First-principles data

formula  case  theory  remark  result
layered hexagonal AlN co-doped with 16.7 cat% B and 16.7 cat% Lu, held flat  fully relaxed, single Al$_{32}$B$_{8}$Lu$_{8}$N$_{48}$ SQS  HSE06 on r2SCAN+rVV10 geometries  not checked against measurements  total energy relative to the wurtzite structure 219.1 meV per formula unit
β-Si3N4(0001) with 6.0 NH2 and 6.0 NH per nm²  band of the rock of CH3 bonded to C (mixed with the C-C stretch of CH3 bonded to C; the 3rd highest in wavenumber of 4 such; 4 modes per cell) at the reacting site after the step N-H* + Mo(NtBu)2(NMe2)2 → N-Mo(NtBu)2(NMe2)* + HNMe2, 1.5 nm² cell  DFT-PBEsol  not checked against measurements; the product may have lower forms  surface-normal component of the infrared intensity per cell 0.6 km/mol